DFT results

formula	case	method	remark	oxygen interstitial migration energy in the [-111] direction [eV]	oxygen interstitial migration energy in the [1-12] direction [eV]
O diffusion along the metastable form of the coincidence interface of Mo(110) with two sheets of graphene	matched at 16:22 surface cells, rotated by 6.2°, graphene strained by -0.1% and -2.6%	r2SCAN+rVV10	the same calculation in r2SCAN missed its lab check; an idealized interface; some host atoms leave their sites in the lowest form; the clean interface may be only metastable	1.83	1.83